compound  system  theory  remark  result
an isolated pair of neutral Li and Hg atoms  lowest electronic state found, the interaction energy over the bare nuclei's repulsion  scalar-relativistic r2SCAN  not checked against measurements  interatomic screening function at 0.4 Å separation 0.0886; interatomic screening function at 0.45 Å separation 0.0718; interatomic screening function at 0.5 Å separation 0.0588; interatomic screening function at 0.6 Å separation 0.0407; interatomic screening function at 0.7 Å separation 0.0291; interatomic screening function at 0.8 Å separation 0.0211
H-covered Ge0.875Sn0.125(001)-2×1, strained to the lattice of Ge (−1.9%)  reaction H* + H* → H2(g) (recombinative desorption) at neighbouring atoms of two dimers in one row (Ge-H and Ge-H), 2.56 nm² cell  HSE06-D3(BJ)//r2SCAN+rVV10  r2SCAN+rVV10 missed its lab check on barriers; one random arrangement of the alloy  activation energy 1.52 eV; activation energy of the reverse reaction starting from the adsorbed products 0.12 eV
the gas-phase reaction IrF3 + H2 → IrHF2 + HF  -  ωB97M(2)//PBE0-D3(BJ)  not checked against measurements; oxidative addition wasn't searched  one-step enthalpic barrier at 298 K, measured from the isolated reactants 12.1 kJ/mol
c-BN  H at an interstitial site neighboring H at an interstitial site (H_i–H_i), charge-state-specific ground-state geometry  r2SCAN meta-GGA  the pair may not be bound; not checked against measurements  lowest diagonal component of the elastic dipole tensor in its principal axes, for charge state +2 and a Fermi level at the valence band edge (positive if it swells the crystal) 11.3 eV; intermediate principal component of the defect elastic dipole in charge state +2, Fermi energy at the valence-band maximum, positive for a defect that expands the host 21.7 eV; maximum eigenvalue of the elastic dipole tensor Pij for q = +2 and EF = E_VBM (positive = expansive) 28.4 eV
Pca2₁ ZrO2 with 3.12% Ba on cation sites, compensated by vacancies on 1.56% of O sites  (111) film, equibiaxial strain +2%, one SQS realization (Zr31BaO63), lowest unconstrained path found for polarization switching in 32 f.u.  r2SCAN meta-GGA  not checked against measurements  ferroelectric switching barrier 33.2 meV per formula unit
hydrogenated amorphous SiCN with 39 atomic percent hydrogen (simulated as Si36N22C28H54)  reaction Si-N + CH3OH → Si-OCH3 + H-N of one molecule with one Si-N bond, one typical site, r(Si–N) = 1.77 Å, CN of attacked Si = 1 N + 3 C, CN of leaving N = 3 Si, θ(Si–N–Si) = 113°, 119° from the reacting bond  transition-state theory on r2SCAN+rVV10  not checked against measurements; the glass is a bond-switching model; no tunnelling or back reaction  log10 of the pre-exponential factor in s⁻¹ at 900 °C, including the zero-point contribution 13.2
gas-phase dissociative electron attachment e⁻ + InMe(AsH3) → In(AsH3)⁻ + CH3  -  B2GP-PLYP-D3(BJ)//ωB97X-D3(BJ)  not checked against measurements  reaction threshold energy from thermochemistry at 0 K 1.87 eV
gas-phase electron-impact dissociative ionization e + SiClI → SiCl⁺ + I + 2e  -  CCSD(T)//ωB97X-D3(BJ)  not checked against measurements  reaction threshold energy from thermochemistry at 0 K 10.16 eV